DFT results

* NiCu2, (010)-oriented slab, about 7 Å thick: DFT-PBE (remark: doubtful) electronic density of states near the Fermi level (within about 0.2 eV) 0.777 states/eV per atom
* tetragonal HfTiN2 (P4/mmm, tetragonal), (110) face, 8.7 Å film: DFT-PBE electronic density of states near the Fermi level (within about 0.2 eV) 0.446 states/eV per atom
* cubic NiTi2 (Fm-3m, cubic), (111) face, 10.0 Å film: DFT-PBE electronic density of states near the Fermi level (within about 0.2 eV) 1.677 states/eV per atom
* monoclinic Mg2Zn (C2/c, monoclinic), (001) face, 12.4 Å film: DFT-PBEsol electronic density of states near the Fermi level (within about 0.2 eV) 0.358 states/eV per atom